{"formula": "dissociation of adsorbed O2 into 2 adsorbed O atoms on Rh(111) at an O precoverage of 11.9 nm⁻²", "case": "lateral cell area: 1.01 nm²", "xc": "harmonic transition-state theory on optB88-vdW//rev-vdW-DF2", "remark": "the same calculation in rev-vdW-DF2 missed its lab check on clean surfaces' barriers", "log10 of the forward rate coefficient in s⁻¹ at 200 °C": 9.1, "log10 of the forward rate coefficient in s⁻¹ at 300 °C": 9.8, "log10 of the forward rate coefficient in s⁻¹ at 400 °C": 10.3, "log10(k_rev/s⁻¹) at 300 °C, per site at unit coverages": -2.6}